Q: What does DFT (r2SCAN) give for an In atom (with a share of the trapped electrons; neighbours O at 2.15, 2.19 and 2.33 Å; nearest metal In at 2.87 Å; 2.96 Å from the defect) at an O vacancy holding one H (charge -1; as H on metal; the missing O was bonded to 2 In, 1 Ga and 1 Zn; nearest metals Ga at 1.7 Å, Zn at 2.6 Å, In at 2.6 Å, In at 3.0 Å and Zn at 3.4 Å) in low-density a-InGaZnO$_4$ (ρ = 4.75 g/cm³) (remark: not checked against measurements; a learned potential made the glass; it may ionize in a larger cell; metals trap two of the electrons, and in HSE06 such forms are almost never as stable as charge +1; includes a lasting rearrangement of the glass; without the cell's charged background, about 0.2 eV higher per unit of positive charge; with the core hole its sign may differ)?
A: The In 1s binding energy shift without final-state effects, relative to the In average in the defect-free film is 0.05 eV and the initial-state In 1s core-level binding energy shift relative to the same atom in the defect-free structure is -0.36 eV.

Task: estimate the PBE0-D3(BJ)//ωB97X-D3(BJ) result for gaseous PhCHO (name: benzaldehyde) (remark: this method's mean absolute error is over its lab check's limit).
Answer: electron affinity (adiabatic) 0.52 eV

Q: What does transition-state theory on rev-vdW-DF2//r2SCAN+rVV10 give for the ligand transfer O* + Hacac → O-H* + acac*, which hands acac to a top Y atom (originally bonded to 5 O) on bare bixbyite Y2O3(111) (1.94 nm² cell) (remark: not checked against measurements; a lower path may exist)?
A: The base-10 logarithm of the forward rate constant in s⁻¹ at 150 °C, with the adsorbed state as the initial state is 11.6, the base-10 logarithm of the forward rate constant in s⁻¹ at 250 °C, with the adsorbed state as the initial state is 11.8 and the base-10 logarithm of the forward rate constant in s⁻¹ at 350 °C, with the adsorbed state as the initial state is 12.0.

Task: estimate the DFT (PBEsol) result for O solute atom at the Σ3 (112) symmetric tilt grain boundary about [1$\bar{1}$0] in fcc Rh (one solute atom per 0.71 nm²) (remark: the same calculation in r2SCAN missed its lab check).
Answer: lowest segregation energy, referenced to an interstitial site in bulk Rh (negative values favour segregation) -1.14 eV

Q: What does transition-state theory on HSE06-D3(BJ)//r2SCAN+rVV10 give for the reaction GaH(g) + H* → GaH2* (insertion in a surface bond) at a surface Ga atom on H/GaN(0001) (H on three top atoms in four, 1.05 nm² cell) (remark: not checked against measurements)?
A: The base-10 logarithm of the rate constant (s⁻¹) at 700 °C, with the adsorbed state as the initial state is 4.2, the base-10 logarithm of the rate constant (s⁻¹) at 900 °C, with the adsorbed state as the initial state is 5.8 and the base-10 logarithm of the rate constant (s⁻¹) at 1100 °C, with the adsorbed state as the initial state is 6.9.

Q: What does r2SCAN+rVV10 give for the (10$\bar{1}$0)-oriented 180° domain wall in AlN with the wurtzite structure (the zigzag inversion boundary IDB*, at -3% biaxial strain across the polar axis) (remark: this method missed its lab check)?
A: The lattice expansion perpendicular to the wall plane is 2 pm.

Q: What does r2SCAN-D4//ωB97X-D3(BJ) give for the CBr + Cl channel of gas-phase CClBr dissociation (remark: not checked against measurements)?
A: The BDE at 0 K is 3.42 eV.

Q: What does DFT (r2SCAN) give for an O atom (bonded to 1 In, 1 Ga and 1 Zn; 2.68 Å from the defect) at interstitial H (charge +1; as a hydroxyl; nearest metals Ga at 2.5 Å, Ga at 2.6 Å, In at 2.9 Å, In at 3.3 Å and Zn at 3.5 Å) in amorphous mixed oxide of indium, gallium and zinc in the atomic proportions 1:3:2 (remark: such values missed their lab check; a learned potential made the glass)?
A: The nuclear quadrupole coupling constant C_Q of ¹⁷O is 5.25 MHz and the η (EFG) is 0.04.

Q: What does rev-vdW-DF2 give for the reaction CH3NCH* → CH3N* + CH* on Si-terminated Mo3Si(110)?
A: The r(C···N) of the scissile bond in the transition structure is 2.01 Å, the TS imaginary mode frequency with a frozen slab (absolute value) is 452 cm^-1, the total net Bader charge of the adsorbed species in the TS geometry is -1.85 e and the change in forward activation energy on including zero-point energy is -0.08 eV.

Task: estimate the transition-state theory on rev-vdW-DF2//r2SCAN+rVV10 result for the reaction [C5H4N]* + Hf(NMe2)4 → NMe2* + [C5H4N]Hf(NMe2)3* (Hf(NMe2)4 = tetrakis(dimethylamido)hafnium) at a full inhibitor layer of pyridine (bound by pyridine → C5H4N* + ½ H2; 4.6 per nm²) on bare Mo(110) (1.54 nm² cell, gas at 10 Pa) (remark: not checked against measurements; a structure isn't fully relaxed; from a constrained structure, not a true saddle; the final products' energy is unknown; with estimated vibrations).
Answer: log10 of the net rate per site in s⁻¹ at 150 °C, ignoring competing reactions -43.1, log10 of the net rate per site in s⁻¹ at 250 °C, ignoring competing reactions -36.1 and log10 of the net rate per site in s⁻¹ at 350 °C, ignoring competing reactions -31.3

Q: What does B3LYP-D4/C-PCM with 12 explicit outer waters give for [Zn(CHN$_4$)(H$_2$O)$_5$]⁺(aq) (octahedral, singlet, ligand bound by 1 ring N; ligand, in any protonation state: tetrazolate)?
A: The d$_{av}$(Zn–N_ring) is 2.106 Å, the mean Zn–O(water) bond distance is 2.166 Å, the number of hydrogen bonds accepted from the solute by outer-shell water molecules is 10 and the number of hydrogen bonds accepted from outer-sphere water molecules is 5.

Task: estimate the PBE0-D3(BJ)/SMD//B3LYP-D4 result for Ge–Te bond cleavage in GeH$_2$(OH)-TeGeH$_3$ (a cluster model of GeTe) by H$_3$PO$_4$ in aqueous solution (3 further explicit waters, etchant at 1 mol/L, direct path with no adduct) (remark: this method missed its lab check; the vibrations don't confirm a saddle).
Answer: Gibbs energy of activation Δ‡G at 25 °C referenced to the separated reactants (Ge–O bond making, Ge–Te bond breaking) 70.9 kJ/mol

Q: What does HSE06 ΔSCF on r2SCAN+rVV10 geometries give for a surface Hf atom (bonded to 6 O and H; 1.9 Å below the adsorbate-free surface's top heavy atom) beside intact adsorbed B2H6 on hydroxylated monoclinic HfO2(-111), with 2.3 terminal OH and 2.3 bridging OH per nm² (coverage 0.76 per nm²) (remark: its lab check passed, but had no case like this; its calibration, in a metal, may not carry over; at best metastable, as a reacted form is lower; less sure for a transition metal in a compound)?
A: The E$_B$(Hf 4f7/2) (adsorbate-free surface E$_{vac}$ = 0, calibrated to one experimental line) is 21.50 eV.

Task: estimate the r2SCAN+rVV10//rev-vdW-DF2 result for CH$_2$NCH* → CH$_2$N* + CH* on Ru/Si-terminated RuSi(110) with the CsCl structure (remark: not checked against measurements).
Answer: ΔE$_r$ (each adsorbed species calculated separately) -0.60 eV

Task: estimate the rev-vdW-DF2//r2SCAN+rVV10 result for the reaction NiCl2(NMe3)2* + 2 H* (on O) → Ni vacancy holding 2 H + NiCl2(NMe3)2(g) at a top Ni atom (originally bonded to 5 O) on clean (100) surface of NiO (1.38 nm² cell) (remark: not checked against measurements).
Answer: ΔE$_{des}$ of the etch product 1.73 eV

Task: estimate the r2SCAN+rVV10 result for a C atom (bonded to H and 2 C, and to Cu of the surface; one of 2 alike) of intact adsorbed benzaldehyde on clean Cu(111) surface (coverage 1.14 per nm²).
Answer: bond distance R(C–H) 1.08 Å, minimum C–C bond length 1.40 Å, upper end of the C–C bond-length range 1.42 Å, distance from adsorbate C to the bonded surface Cu atom 2.28 Å and height above the topmost non-hydrogen atom of the adsorbate-free surface 2.3 Å

Task: estimate the scalar-relativistic CCSD(T) result for the isolated neutral Br–W diatomic system (lowest electronic state found, head-on collision, by centre-of-mass energy) (remark: not checked against measurements).
Answer: minimum internuclear distance at a collision energy of 300 eV 0.920 Å and minimum internuclear distance at a collision energy of 1000 eV 0.679 Å

Q: What does ωB97X-D3(BJ) give for gaseous C6F6 (name: hexafluorobenzene)?
A: The length of the C–F bond is 1.330 Å and the C–C bond distance is 1.387 Å.

Q: What does transition-state theory on HSE06-D3(BJ)//r2SCAN+rVV10 give for bis(ethylcyclopentadienyl)ruthenium adsorbed on a full inhibitor layer of (3-aminopropyl)triethoxysilane (bound by APTES + H* → SiC7H18NO2* + C2H6O; 1.4 per nm²), less one molecule per cell, on OH-terminated amorphous SiO$_2$ (4.1 OH nm⁻²) (1.45 nm² cell) (remark: not checked against measurements; one patch of a glass that a learned potential made; the slab has a lower form; with estimated vibrations)?
A: The activation energy of non-dissociative desorption at 250 °C (Arrhenius) is 1.12 eV, the log10[k$_{des}$,mol (s⁻¹)] at 150 °C is 4.9, the log10[k$_{des}$,mol (s⁻¹)] at 250 °C is 7.5 and the log10[k$_{des}$,mol (s⁻¹)] at 350 °C is 9.2.

Q: What does optB88-vdW//rev-vdW-DF2 give for dissociation of adsorbed C$_2$H$_6$ into adsorbed C$_2$H$_5$ and an adsorbed H atom on Si-terminated IrSi(011) (axes b < a < c) (remark: the same calculation in rev-vdW-DF2 missed its lab check)?
A: The activation energy from the adsorbed reactant is 1.15 eV and the E$_{TS}$ − E(gas-phase reactant) is 0.84 eV.

Q: What does LC-ωPBE-D3(BJ)/SMD//B3LYP-D4 give for the aqueous cleavage of the Si-C bond of Si(OH)3-C≡CH (a cluster model of a low-k film, as made or after a plasma) by F⁻ (3 further explicit waters, etchant at 1 mol/L, associative path) (remark: this method missed its lab check)?
A: The ΔG$_{RC}$ relative to isolated reactants (T = 25 °C) is 12.6 kJ/mol, the ΔG‡(TS1) vs. separated reactants (Si–F formation, 25 °C) is 38.9 kJ/mol, the ΔG(INT1, adduct) at 25 °C relative to separated reactants is 20.0 kJ/mol, the Gibbs energy of the second transition state relative to the separated reactants (Si-C breaks, 25 °C) is 64.2 kJ/mol, the relative Gibbs energy ΔG of INT2 (bond cleaved, incoming group bound to the central atom, 25 °C, separated reactants as zero) is 36.9 kJ/mol and the ΔG‡ of TS3 (step with 2 H transfers) with respect to the separated reactants at 25 °C is 45.5 kJ/mol.

Task: estimate the scalar-relativistic PBE0 result for the isolated neutral Al–Se diatomic system (lowest electronic state found, relative to the separate atoms) (remark: not checked against measurements).
Answer: E$_{int}$ at R = 0.5 Å 899.4 eV, E$_{int}$ at R = 0.7 Å 300.0 eV, E$_{int}$ at R = 0.8 Å 180.4 eV, E$_{int}$ at R = 0.9 Å 114.0 eV, E$_{int}$ at R = 1 Å 74.93 eV and E$_{int}$ at R = 1.1 Å 50.14 eV

Q: What does HSE06 on r2SCAN geometries give for an In atom (neighbours O at 2.11, 2.14, 2.16, 2.20, 2.26 and 2.28 Å; nearest metal Zn at 2.90 Å; 5.02 Å from the defect) at an O vacancy (charge +1; the missing O was bonded to 1 In, 1 Ga and 1 Zn; nearest metals Zn at 1.7 Å, Ga at 1.9 Å, In at 2.7 Å, Zn at 3.3 Å and Zn at 3.3 Å) in amorphous mixed oxide of indium, gallium and zinc in the atomic proportions 5:1:6 (remark: not checked against measurements; a learned potential made the glass; it may ionize in a larger cell; this method's Ga and In couplings were 30 to 70% too small in two measured radicals; the isotropic part lacks core polarization; this form is never the stable one in HSE06)?
A: The Fermi contact term for ¹¹⁵In is 84.0 MHz, the ¹¹⁵In HFCC (smallest-magnitude principal component) is 79.9 MHz, the principal value of A(¹¹⁵In) with the second-largest magnitude is 80.2 MHz and the principal hyperfine parameter A$_{ii}$ of ¹¹⁵In (largest in magnitude) is 92.0 MHz.

Q: What does DFT (r2SCAN) give for Ca on Ti's site in anatase TiO2 (I41/amd)?
A: The nearest-neighbour distance d$_{NN}$ of Ca (neighbour: O), charge +2 is 2.11 Å and the displacement of Ca from the lattice site in charge state +2 is 0.10 Å.